First-principles data

* Rh₂SnZn [P4/mmm]: r2SCAN density of states at the Fermi energy including spin-orbit interaction 0.30 per eV per atom
* Cu₆Pd₁₂Sb [R3̄]: r2SCAN density of states at the Fermi energy including spin-orbit interaction 0.59 per eV per atom